Q: What does PET-OMat-S (machine-learned potential) give for Na2MnSnSTe3 [Cm]?
A: The modulus of rigidity (Hill average) is 6.63 GPa, the E_Hill is 17.91 GPa, the Poisson's ratio ν_H in the Hill approximation is 0.351, the longitudinal acoustic velocity (polycrystalline average) is 2.649 km/s, the speed of sound (shear waves, polycrystal) is 1.269 km/s and the elastic Debye temperature θ_D is 133.8 K.

Q: What does PBEsol give for YGa4ScN6 [P3m1]?
A: The electron effective mass m* is 0.22 m0.

Q: What does PBEsol give for NaReCl6 [R-3] (remark: without LO-TO splitting)?
A: The top zone-centre optical mode is 371 cm-1.

Q: What does r2SCAN give for gamma-silicon nitride?
A: The calculated E_g^dir is 4.054 eV.
In the lab, Si3N4 (Fd-3m) shows a band gap of 5.05 eV (γ, spinel, direct).